Calculated properties

amorphous InGaZnO4 of low density (5.53 g/cm³), O atom (bonded to 2 In, 1 Ga and 1 Zn; 2.98 Å from the defect) at an O vacancy holding two H (charge 0; as two H on metals; the missing O was bonded to 1 In and 2 Ga; nearest metals Ga at 1.6 Å, In at 2.2 Å, Ga at 2.5 Å, Zn at 2.9 Å and Ga at 3.6 Å)
functional: r²SCAN
remark: such values missed their lab check; a learned potential made the glass
nuclear quadrupole coupling constant C_Q of ¹⁷O: 3.13 MHz
asymmetry parameter η of the electric field gradient tensor: 0.68